Formula & Symmetry & Case & Theory & Result & experiment \\
\hline
V$_6$SiSb & Pm$\bar{3}$, #200 & - & r²SCAN & ρ$_{calc}$ 6.84 g cm⁻³; ΔE vs. competing phases 25 meV atom⁻¹; cohesion energy 4.75 eV/atom; density of states at the Fermi level 1.06 per eV per atom & - \\
Nb$_{12}$Sr$_{14}$O$_{42}$N & P1, #1 & spin polarisation off & r²SCAN & ρ$_{calc}$ 5.55 g cm⁻³; cohesion energy 6.40 eV/atom; density of states at the Fermi level 0.061 per eV per atom & - \\
Li$_4$Ge$_5$O$_{12}$ & P$\bar{1}$, #2 & - & r²SCAN & ρ$_{calc}$ 4.66 g cm⁻³; ΔE vs. competing phases 1 meV atom⁻¹; cohesion energy 4.84 eV/atom & - \\
ordered TiGe$_{1.5}$Si$_{0.5}$ & C222$_1$, #20 & - & PBEsol & ρ$_{calc}$ 6.28 g cm⁻³; ΔE vs. competing phases 14 meV atom⁻¹; density of states at the Fermi level 0.38 per eV per atom & - \\
SnZnLi$_2$S$_4$ & Pmn2$_1$, #31 & - & r2SCAN+rVV10 & ρ$_{calc}$ 3.22 g cm⁻³; ΔE vs. competing phases 0 meV atom⁻¹; cohesion energy 3.62 eV/atom & SnZnLi2S4 (phase not stated): density = 3.173 g/cm³ (calculated from X-ray cell) \\
GaAsO$_4$ & C222$_1$, #20 & - & r²SCAN & ρ$_{calc}$ 3.90 g cm⁻³; ΔE vs. competing phases 13 meV atom⁻¹; cohesion energy 4.43 eV/atom & GaAsO4 (hexagonal, P3121): density = 4.2 g/cm³ (calculated from X-ray cell) \\
Al$_5$CoMn & Cmcm, #63 & - & r²SCAN & ρ$_{calc}$ 4.20 g cm⁻³; ΔE vs. competing phases 13 meV atom⁻¹; cohesion energy 4.01 eV/atom; density of states at the Fermi level 0.31 per eV per atom & - \\
HgCd3Te4 & I-42m & - & r2SCAN+rVV10 & ρ$_{calc}$ 6.28 g cm⁻³; ΔE vs. competing phases 3 meV atom⁻¹; cohesion energy 2.27 eV/atom & - \\
Sr24Hf6O35Se & P1 & - & r²SCAN & ρ$_{calc}$ 5.97 g cm⁻³; ΔE vs. competing phases 101 meV atom⁻¹; cohesion energy 5.94 eV/atom & - \\
AlB2-type ZrB$_2$ & P6/mmm, #191 & - & PBEsol & ρ$_{calc}$ 6.20 g cm⁻³; ΔE vs. competing phases -287 meV atom⁻¹; density of states at the Fermi level 0.09 per eV per atom & density = 6.1 g/cm³ (theoretical density) \\
GaCo$_3$ & Fm$\bar{3}$m, #225 & - & r²SCAN & ρ$_{calc}$ 8.96 g cm⁻³; ΔE vs. competing phases 11 meV atom⁻¹; cohesion energy 4.34 eV/atom; density of states at the Fermi level 0.76 per eV per atom & - \\
YTiNbO6 & P21/c & - & r2SCAN+U & ρ$_{calc}$ 5.12 g cm⁻³; ΔE vs. competing phases 9 meV atom⁻¹ & - \\